{"compound": "Pb6S2Se3Te", "space_group": "P-3m1, no. 164", "system": "Sb substitutional on Pb (Sb_{Pb}) (site 1 of 3), 1 in every 24 substituted", "method": "vdW-DF-cx", "calculated gap between filled and empty levels [eV]": 0.000}
{"compound": "SiSb4Te7", "space_group": "P-3m1", "method": "HSE06 hybrid DFT", "calculated widest gap near the Fermi level [eV]": 0.389, "calculated gap between filled and empty levels [eV]": 0.389}